First-principles data

- Ag substituting for Al at the Σ5 (310)[001] symmetric tilt grain boundary in RhAl with the CsCl structure, substituted for Al where the boundary is most open, one solute atom per 0.84 nm² of grain boundary: r²SCAN (remark: not checked against measurements) E_seg relative to a substitutional site in bulk RhAl (negative if bound) -0.61 eV